aqueous species Ce(C$_{2}$H$_{5}$NO$_{2}$)(OH)(H$_{2}$O)$_{5}$³⁺, distorted dodecahedral, singlet, ligand bound by 2 carboxyl O, protonated at amine N; ligand, in any protonation state: glycinate
functional: B3LYP-D4/C-PCM with no outer waters
shortest Ce–O bond distance to the ligand's carboxyl O: 2.477 Å
longest Ce–O coordination bond length to a carboxyl donor atom: 2.503 Å
Ce–OH bond length: 2.049 Å
shortest Ce–O(water) distance: 2.469 Å
longest Ce–water bond distance: 2.501 Å

aqueous-phase [Ce(C$_{6}$H$_{5}$O$_{7}$)(H$_{2}$O)$_{6}$], capped square antiprismatic, doublet, ligand bound by 1 alcohol OH and 2 carboxyl O, protonated at coordinated alcohol O; ligand, in any protonation state: citrate
functional: B3LYP-D4/C-PCM with no outer waters
shortest Ce–O bond distance to the ligand's carboxyl O: 2.436 Å
longest Ce–O coordination bond length to a carboxyl donor atom: 2.538 Å
bond length from Ce to the ligand's alcohol OH: 2.505 Å
shortest Ce–O(water) distance: 2.612 Å
longest Ce–water bond distance: 2.651 Å